hybrid DFT (HSE06) gives Sn2BO3Br (P321) a mean electron mass of 0.76 electron masses. r2SCAN+D3(BJ) predicts that the neutral tellurium self-interstitial (Te_i) in Fe3GeTe2 (P6_3/mmc, No. 194) (36-atom host supercell) has a largest shift of a host atom of 0.650 Å. BLYP gives Fe2Pt3 (Fdd2) a net moment of 1.41 μB per atom. hybrid DFT (HSE06) predicts that ClCs3F2 (10-10) (P-3m1, No. 164) (thickness t = 7.6 Å) has an electron affinity of 1.06 eV. DFT (PBEsol) gives Cu5Zr (P6/mmm, No. 191) a density of states within about 0.4 eV of the Fermi level of 0.699 states/eV per atom. DFT (LDA) predicts that GeSnTe3 (P-31m, No. 162) has a bulk modulus of 35 GPa. r2SCAN+D3(BJ)-ATM predicts that BaGeInPd2 (P4/nmm, No. 129) has an energy of formation of -0.71 eV per atom. DFT (r2SCAN) gives cobalt-site gold (Au_Co) (site 1 of 4) in Co4Si5 (P2_1/m, No. 11) (1 in every 16 substituted) a substitution energy of 1.47 eV. DFT (PBEsol) predicts that the (0001) surface of VPd3 (P63/mmc) (4.4 Å film) has a density of states within about 0.2 eV of the Fermi level of 1.065 states/eV per atom and a largest spin moment on one atom of 0.000 μB. r2SCAN+D3(BJ) predicts that tetragonal BaO3Ti has a calculated widest gap near the Fermi level of 2.259 eV and a calculated gap between filled and empty levels of 2.259 eV. In experiments on it, the band gap is 3.3 eV (perovskite, approximate). WC gives HfRuSi (Pnma, No. 62) a density of states within about 0.4 eV of the Fermi level of 0.453 states/eV per atom. SCAN+rVV10 predicts that a neutral ruthenium monovacancy (V_Ru) (next to 4 Al, 3 Ta and 1 Ti) in Al3Ru6TaTi2 (P-3m1, No. 164) (supercell size: 36 atoms, reference: pure elements) (remark: doubtful: it includes the strain energy of another functional's geometry) has a defect formation energy of 2.92 eV. r2SCAN+rVV10 gives silicon-site copper (Cu_Si) in Pt2Si (I4/mmm, No. 139) (1 in every 8 substituted) (remark: doubtful: the cell's symmetry or starting geometry may have kept it from a lower structure) a density of states within about 0.4 eV of the Fermi level of 0.250 states/eV per atom. HISS predicts that Y6BiAs2S3 (P-1) has a density of states within about 0.4 eV of the Fermi level of 0.281 states/eV per atom. DFT (PBEsol) predicts that AsIn2P (100) (Pmn2_1, No. 31) (thickness t = 10.6 Å) has a surface energy of 0.64 J/m². DFT (r2SCAN) gives mercury-site thallium (Tl_Hg) (site 1 of 3) in Cd2Hg5Te7 (I-4m2, No. 119) (1 in every 10 substituted) (remark: doubtful) a substitution energy of 0.34 eV.